DFT results

| compound | symmetry | method | remark | magnetic moment per atom [μB/atom] |
|---|---|---|---|---|
| RbNbCl$_6$ | No. 15 | PBE | - | 0.0 |
| Pd$_3$Se$_2$S$_4$ | No. 14 | r²SCAN | - | 0.0 |
| ScWOs$_2$B$_2$ | No. 189 | r²SCAN | - | 0.0 |
| LiTi$_2$AsTe$_2$ | No. 166 | r2SCAN+rVV10 | - | 0.0 |
| Tl$_2$CuF$_4$ | No. 139 | r2SCAN+rVV10 | the magnetic order is undecided | 0.0 |
| BaCr$_2$F$_{12}$ | No. 148 | r2SCAN+U | the magnetic order is undecided | 0.1 |
| Li$_4$VO$_4$Cl | No. 4 | r²SCAN | - | 0.0 |
| Na$_3$H$_2$(BH$_4$) | No. 36 | r²SCAN | - | 0.0 |